Calculated properties

Calculations on Ce replacing Mo (Ce(Mo)) in tetragonal strontium molybdate (1 in every 4 substituted) with DFT-PBEsol yield a net spin moment of the cell of 2 μB and a largest spin moment on one atom of 0.384 μB.

With HSE12s, we obtain for Cl replacing S (Cl(S)) (next to 2 Ta and 1 V) in Ta₂MoVS₈ (space group Pmm2) (dopant: Cl, 12.5%) a net spin moment of the cell of 1.027 μB and a largest spin moment on one atom of 1.425 μB.

With rVV10, we obtain for Sn replacing N (Sn(N)) in AgNCO (space group P2₁/m) (1 in every 8 substituted) a net spin moment of the cell of 1 μB and a largest spin moment on one atom of 0.103 μB.

Calculations on Br substituting for Se in HfPtS2Se2 (space group P-3m1) (1 in 8) with rev-vdW-DF2 (remark: doubtful) yield a net spin moment of the cell of 0.376 μB and a largest spin moment on one atom of 0.028 μB.

Calculations on a neutral Cu vacancy defect (v(Cu)) in a sheet of copper(III) fluoride (CuF₃) (32 atoms/cell) with rMS-RPBEl yield a net spin moment of the cell of 11 μB and a largest spin moment on one atom of 1.124 μB.

Calculations on a neutral Hf vacancy defect (v(Hf)) in La₂Hf₃O₉ (space group I23) (28 atoms/cell) with r2SCAN+rVV10 yield a net spin moment of the cell of 4 μB and a largest spin moment on one atom of 0.827 μB.

With DFT-r2SCAN, we obtain for Mn replacing W (Mn(W)) (site 1 of 2) in MgW₄Ir₅ (space group P4/mmm) (1 in every 16 substituted) (remark: doubtful) a net spin moment of the cell of 1.574 μB.

Calculations on Si replacing N (Si(N)) (6-fold site) in BaHfN₂ (space group P4/nmm) (1 in every 16 substituted) with DFT-PBEsol (remark: doubtful: the moment doesn't fit the electron count, so bands are partly filled on this k-mesh) yield a net spin moment of the cell of 0.556 μB and a largest spin moment on one atom of 0.167 μB.

Calculations on Br replacing O (Br(O)) (2-fold site) in palmierite-type strontium orthovanadate (1 in every 16 substituted) with DFT-r2SCAN yield a net spin moment of the cell of 1 μB and a largest spin moment on one atom of 0.746 μB.

With r2SCAN+D3(BJ)-ATM, we obtain for a neutral Li vacancy defect (Va(Li)) in LiVF₆ (space group C2/m) (32 atoms/cell) (remark: doubtful) a net spin moment of the cell of 0.993 μB.

With rVV10, we obtain for Nb replacing Mo (Nb(Mo)) in W₂MoSe₂Te₄ (space group P6̄m2) (1 in every 4 substituted) (remark: doubtful) a net spin moment of the cell of 0.100 μB and a largest spin moment on one atom of 0.022 μB.

With LAK, we obtain for Sn replacing Cr (Sn(Cr)) in potassium chromium disulfide (KCrS₂) (space group R3m) (1 in every 7 substituted) a net spin moment of the cell of 17 μB and a largest spin moment on one atom of 3.037 μB.

Calculations on V substituting for Se (site 2 of 2) in gamma-GaSe (space group R3m) (1 in 14) with HSE06+SOC yield a net spin moment of the cell of 4.997 μB, a largest spin moment on one atom of 3.129 μB and a largest orbital moment on one atom, in size of 0.011 μB.

Calculations on Bi substituting for Te (site 3 of 3) in BaAg2SiSTe3 (space group P1) (8.33% Bi) with DFT-r2SCAN yield a net spin moment of the cell of 1 μB and a largest spin moment on one atom of 0.223 μB.

Calculations on Cl replacing O (Cl(O)) in a sheet of nickel dioxide (NiO₂) (1 in every 24 substituted) with r2SCAN+rVV10 yield a net spin moment of the cell of 1 μB.

With GAM, we obtain for Li replacing Si (Li(Si)) in thortveitite-type yttrium pyrosilicate (1 in every 6 substituted) a net spin moment of the cell of 3 μB and a largest spin moment on one atom of 0.697 μB.

Calculations on a neutral In vacancy (next to 1 In, 2 S and 1 Se) in In3GaSeS3 (space group Pm) (32-atom cell) with DFT-r2SCAN yield a net spin moment of the cell of 1 μB and a largest spin moment on one atom of 0.492 μB.

With mBEEF, we obtain for F replacing O (F(O)) in GeCu₂O₄ (space group C2/c) (1 in every 16 substituted) (remark: doubtful) a net spin moment of the cell of 0.022 μB and a largest spin moment on one atom of 0.666 μB.

With DFT-r2SCAN, we obtain for a neutral Si vacancy defect (v(Si)) in a sheet of SiBiTe₃ (30 atoms/cell) (remark: doubtful: the moment doesn't fit the electron count, so bands are partly filled on this k-mesh) a net spin moment of the cell of 1 μB and a largest spin moment on one atom of 0.051 μB.

With HSEsol, we obtain for Nb replacing Hf (Nb(Hf)) (site 1 of 2) in Hf₂ZrVSe₈ (space group P2/m) (1 in every 4 substituted) a net spin moment of the cell of 3.005 μB and a largest spin moment on one atom of 1.780 μB.

Calculations on a neutral native Eu interstitial (Euᵢ) in M-europium orthotantalate (24 atoms/cell) with HISS yield a net spin moment of the cell of 33 μB and a largest spin moment on one atom of 6.679 μB.

With vdW-DF2, we obtain for P replacing O (P(O)) (next to 3 Al and 1 Mg) in Mg₂GaAl₃O₈ (space group R3m) (1 in every 32 substituted) a net spin moment of the cell of 0.999 μB and a largest spin moment on one atom of 0.326 μB.

With DFT-PBEsol, we obtain for a neutral O vacancy defect (Va(O)) (next to 4 Y) in Y₆VO₁₂ (space group R3̄) (38 atoms/cell) (remark: doubtful) a net spin moment of the cell of 0.000 μB.

Calculations on a neutral Li interstitial in TeSO4 (space group Cc) (24-atom cell) with r2SCAN+rVV10 yield a net spin moment of the cell of 1 μB.